Simulation summary

HSE06+D3(BJ) run on Se vacancy with added 2 F near the interface of amorphous Al2O3 on monolayer WSe2, within 1L WSe2, 1.6 Å away from interface no. 1 (remark: one site in one model; the passivant doesn't stay bonded at the defect; this method missed its lab check) finished: isotropic W-183 hyperfine coupling of the atom with the most spin (charge state -3) = -4.8 MHz